Relaxed structures from a DFT study of Bi on Ga's site in GaAs (F-43m)

They can include metastable forms, forms that only their symmetry keeps from distorting, and reference structures, such as a clean host or a free molecule. Many lattices were held, and may come from another functional. Learned potentials proposed many of the starting structures, and made any amorphous part.

A supercell with the defect (108 As, 1 Bi and 107 Ga atoms), relaxed in r2SCAN:
216
Lattice="0 0 -17.0037 17.0042 0 0 0 -17.0043 0" pbc="T T T"
Ga 14.119 -14.119 -16.995
Ga 11.315 -11.315 -17.001
Ga 5.694 -5.694 -17.002
Bi 0.017 -0.018 -16.986
As 7.086 -15.586 -15.586
As 12.747 -15.587 -15.584
As 4.295 -12.709 -15.581
As 9.916 -12.75 -15.585
As 15.587 -12.747 -15.584
As 1.418 -9.917 -15.585
As 7.095 -9.907 -15.582
As 12.75 -9.916 -15.585
As 4.253 -7.086 -15.585
As 9.906 -7.095 -15.582
As 15.586 -7.086 -15.586
As 7.086 -4.253 -15.585
As 12.709 -4.295 -15.581
As 1.415 -4.25 -15.589
As 4.25 -1.415 -15.589
As 9.917 -1.418 -15.585
As 1.611 -15.374 -15.393
As 15.372 -1.612 -15.392
Ga 5.675 -14.167 -14.165
Ga 11.331 -14.168 -14.166
Ga 2.838 -11.329 -14.166
Ga 8.502 -11.334 -14.166
Ga 14.168 -11.331 -14.166
Ga 0 -8.502 -14.166
Ga 5.669 -8.5 -14.166
Ga 11.334 -8.502 -14.165
Ga 2.834 -5.668 -14.17
Ga 8.5 -5.669 -14.166
Ga 14.167 -5.675 -14.165
Ga 5.668 -2.834 -14.17
Ga 11.329 -2.838 -14.166
Ga 8.502 0 -14.166
Ga 2.888 -16.999 -14.117
Ga 14.105 -17.001 -14.105
Ga -0.002 -14.105 -14.106
Ga 16.998 -2.888 -14.116
As 12.752 -12.752 -12.752
As 9.919 -9.919 -12.75
As 1.418 -7.086 -12.751
As 7.084 -7.084 -12.751
As 4.25 -4.25 -12.754
As 1.415 -1.415 -12.754
As 7.086 -1.418 -12.751
As 4.291 -15.584 -12.713
As 9.916 -15.586 -12.749
As 15.587 -15.586 -12.75
As 7.088 -12.75 -12.749
As 1.423 -12.709 -12.709
As 4.254 -9.916 -12.75
As 15.586 -9.916 -12.749
As 12.75 -7.088 -12.749
As 9.916 -4.254 -12.75
As 15.584 -4.292 -12.712
As 12.709 -1.423 -12.709
Ga 2.839 -14.167 -11.329
Ga 8.504 -14.167 -11.333
Ga 14.168 -14.168 -11.332
Ga 0.001 -11.31 -11.307
Ga 5.67 -11.335 -11.334
Ga 11.336 -11.336 -11.334
Ga 2.838 -8.5 -11.335
Ga 8.502 -8.502 -11.335
Ga 14.167 -8.504 -11.333
Ga 0.002 -5.694 -11.31
Ga 5.668 -5.668 -11.336
Ga 11.335 -5.67 -11.334
Ga 2.834 -2.834 -11.336
Ga 8.5 -2.838 -11.335
Ga 14.167 -2.838 -11.329
Ga 0 0 -11.331
Ga 5.694 -0.002 -11.311
Ga 11.31 -0.001 -11.307
As 1.418 -15.586 -9.918
As 7.096 -15.582 -9.908
As 12.75 -15.586 -9.916
As 4.255 -12.75 -9.916
As 9.92 -12.751 -9.918
As 15.585 -12.75 -9.916
As 1.422 -9.907 -9.908
As 7.086 -9.918 -9.918
As 12.751 -9.92 -9.918
As 4.253 -7.084 -9.92
As 9.918 -7.086 -9.918
As 15.582 -7.096 -9.908
As 1.418 -4.253 -9.918
As 7.084 -4.253 -9.92
As 12.75 -4.255 -9.916
As 4.253 -1.418 -9.918
As 9.906 -1.422 -9.908
As 15.586 -1.418 -9.918
Ga 0 -14.168 -8.502
Ga 5.671 -14.167 -8.5
Ga 11.336 -14.168 -8.501
Ga 2.838 -11.334 -8.501
Ga 8.503 -11.335 -8.501
Ga 14.167 -11.336 -8.501
Ga 0.001 -8.504 -8.5
Ga 5.67 -8.502 -8.502
Ga 11.335 -8.503 -8.501
Ga 2.838 -5.669 -8.504
Ga 8.502 -5.669 -8.502
Ga 14.167 -5.671 -8.5
Ga 0 -2.838 -8.502
Ga 5.669 -2.838 -8.504
Ga 11.334 -2.838 -8.501
Ga 2.838 0 -8.502
Ga 8.504 -0.001 -8.5
Ga 14.168 0 -8.502
As 4.255 -15.586 -7.088
As 9.911 -15.583 -7.093
As 15.587 -15.587 -7.087
As 7.086 -12.751 -7.084
As 12.751 -12.751 -7.086
As 1.419 -12.75 -7.088
As 4.254 -9.919 -7.085
As 9.919 -9.919 -7.085
As 15.583 -9.911 -7.093
As 1.422 -7.096 -7.098
As 7.086 -7.086 -7.086
As 12.751 -7.086 -7.084
As 4.254 -4.254 -7.088
As 9.919 -4.254 -7.085
As 15.586 -4.255 -7.088
As 1.419 -1.419 -7.087
As 7.095 -1.422 -7.098
As 12.75 -1.419 -7.088
Ga 2.838 -14.168 -5.674
Ga 8.503 -14.168 -5.668
Ga 14.169 -14.169 -5.673
Ga 0.003 -11.315 -5.689
Ga 5.67 -11.336 -5.668
Ga 11.336 -11.337 -5.668
Ga 2.838 -8.503 -5.67
Ga 8.503 -8.503 -5.669
Ga 14.167 -8.503 -5.668
Ga 0 -5.697 -5.695
Ga 5.67 -5.67 -5.669
Ga 11.336 -5.67 -5.668
Ga 2.838 -2.838 -5.675
Ga 8.503 -2.838 -5.67
Ga 14.168 -2.838 -5.673
Ga 0.001 -0.002 -5.674
Ga 5.697 -0.001 -5.695
Ga 11.315 -0.003 -5.69
As 1.42 -15.588 -4.257
As 7.088 -15.586 -4.254
As 12.719 -15.586 -4.285
As 4.252 -12.752 -4.252
As 9.918 -12.751 -4.253
As 15.586 -12.72 -4.285
As 1.419 -9.916 -4.254
As 7.086 -9.92 -4.253
As 12.751 -9.918 -4.253
As 4.255 -7.088 -4.254
As 9.92 -7.086 -4.253
As 15.586 -7.088 -4.254
As 1.423 -4.295 -4.295
As 7.088 -4.255 -4.254
As 12.752 -4.252 -4.252
As 4.295 -1.423 -4.296
As 9.916 -1.419 -4.254
As 15.588 -1.42 -4.257
Ga 2.899 -17.002 -2.9
Ga 0.009 -14.12 -2.885
Ga -0.001 -2.898 -2.899
Ga 14.119 -0.009 -2.886
Ga 5.672 -14.168 -2.836
Ga 11.332 -14.169 -2.835
Ga 2.837 -11.331 -2.836
Ga 8.503 -11.336 -2.837
Ga 14.169 -11.331 -2.835
Ga 0 -8.502 -2.837
Ga 5.671 -8.504 -2.837
Ga 11.336 -8.503 -2.837
Ga 2.839 -5.675 -2.837
Ga 8.504 -5.671 -2.837
Ga 14.168 -5.672 -2.836
Ga 5.675 -2.839 -2.837
Ga 11.331 -2.838 -2.836
Ga 8.502 0 -2.837
As 15.415 -15.416 -1.589
As 1.612 -1.611 -1.63
As 4.255 -15.587 -1.418
As 9.917 -15.587 -1.418
As 7.088 -12.75 -1.419
As 1.42 -12.748 -1.417
As 12.719 -12.719 -1.418
As 4.255 -9.916 -1.418
As 9.911 -9.911 -1.421
As 15.587 -9.917 -1.418
As 1.418 -7.086 -1.418
As 7.096 -7.096 -1.422
As 12.75 -7.088 -1.419
As 4.292 -4.292 -1.42
As 9.916 -4.255 -1.418
As 15.586 -4.254 -1.418
As 7.086 -1.418 -1.418
As 12.747 -1.42 -1.417
Ga 8.502 -14.168 0
Ga 2.899 -14.105 -0.003
Ga 0.001 -11.33 0.001
Ga 5.697 -11.31 0.001
Ga 2.838 -8.502 0
Ga 8.504 -8.504 0.001
Ga 14.168 -8.502 0
Ga 0 -5.673 0
Ga 11.31 -5.697 0.001
Ga 2.889 -2.888 -0.006
Ga 14.104 -2.898 -0.003
Ga 8.502 -2.838 0
Ga 5.674 0 0
Ga 11.33 -0.001 0.001
